Compound, Symmetry, Theory, Density of states within about 0.2 eV of the Fermi level [states/eV per atom], Shear modulus (Hill average) [GPa], Young's modulus (Hill average) [GPa], Poisson's ratio (Hill average), Longitudinal speed of sound in a polycrystal [km/s], Transverse speed of sound in a polycrystal [km/s]
IrGe, #62, PBEsol, 0.579, 63.37, 171.2, 0.351, 4.402, 2.108